DFT results

Crystal  Symmetry  System  Method  Result
CuPt-ordered InGaAs2  R3m  -  HSEsol  volume 24.9 Å3/atom
Pd5Y3  Cmcm  -  r2SCAN  net magnetic moment μ 0.00 μB per atom
SnAg2TeS2  Cmc21  (010) facet  r2SCAN+rVV10  γ_surf 0.35 J/m²
Ga4SiSb2Te  I-42m  -  derived from AMSET without the carriers' screening of phonons (r2SCAN's bands fitted to HSE06's, with spin-orbit coupling), and from the phonons' Boltzmann equation (r2SCAN+rVV10)  ZT_max (p-type, T = 600 K, κ_ph scaled from 300 K) 0.287
Sb2SeS2  R-3m  -  AMSET without the carriers' screening of phonons (r2SCAN's bands fitted to HSE06's, with spin-orbit coupling)  μ_n at 300 K from AMSET 169 cm2/V·s; peak n-type thermoelectric power factor S²σ at 300 K from AMSET 4.1 μW/(cm K²); thermoelectric power from AMSET for 10¹⁹ electrons/cm³ at 300 K -143 μV/K; maximum n-type thermoelectric figure of merit at 300 K for an assumed κ_L 0.11; electron mobility μ_e at 300 K along the second-highest-mobility axis (AMSET) 240 cm2/V·s; electron POP scattering rate at 300 K (undoped crystal) 45.5 per ps
CuLuO2  R-3m  -  r2SCAN  electronic dielectric permittivity ε_el (r2SCAN meta-GGA) 4.80
Mn2AgZn9  P4/mmm  -  r2SCAN  incompressibility 97 GPa
MgSr2Na4Si2N6  C2/m  -  r2SCAN  formation energy from the elements -0.80 eV atom⁻¹
Hg2Cd2TeSe3  C2  -  HSE06  calculated smallest direct band-gap energy E_g,dir 0.65 eV
Tm2MgSe4  Fd-3m  -  Boltzmann equation in r2SCAN+rVV10  fraction of the phonon thermal conductivity carried by interband tunneling at 300 K (r2SCAN BTE) 3.53 %; κ_ph anisotropy ratio (max/min, 300 K, r2SCAN-BTE) 1.00; smallest principal value of the lattice thermal conductivity tensor at 300 K from the Boltzmann transport equation with r²SCAN 5.44 W/(m K); mean relative phonon linewidth at 300 K (BTE, r2SCAN) 1.23 %; direction-averaged lattice thermal conductivity κ_L at 300 K from dispersion-corrected r2SCAN 5.44 W/(m K)
ZnTlAsO4  P21  -  r2SCAN  modulus of rigidity (G) 17 GPa; Young's modulus E 46 GPa
MoSc3O6  R-3  -  r2SCAN+U  mass per unit volume 4.50 g/cm3; energy relative to competing phases 18 meV atom⁻¹
sapphire (Al2O3)  -  -  r2SCAN  lowest optical phonon frequency 306 1/cm; spectral width with ε′ < 0 between 770 and 1250 cm⁻¹ 107.2 1/cm
Sb2TeS2  R3m  -  HSE06+D3  calculated band gap 0.83 eV
Mg7SiN6  Ibam  (010) facet  r2SCAN  γ_surf 1.66 J/m²
Mg3CaO4  Imm2  -  Boltzmann equation in r2SCAN  fraction of the phonon thermal conductivity carried by interband tunneling at 300 K (r2SCAN BTE) 3.00 %; κ_ph anisotropy ratio (max/min, 300 K, r2SCAN-BTE) 1.91; smallest principal value of the lattice thermal conductivity tensor at 300 K from the Boltzmann transport equation with r²SCAN 13.67 W/(m K); mean phonon Γ/ω (r2SCAN, 300 K) 1.8 %; isotropic average of the lattice thermal conductivity tensor at 300 K (Boltzmann transport, r2SCAN meta-GGA) 18.68 W/(m K)